Calculated properties

Compound; Symmetry; Functional; Calculated minimum vertical gap between the valence and conduction bands [eV]
CaLa(O2)2F; Cm; DFT-HSE06; 5.12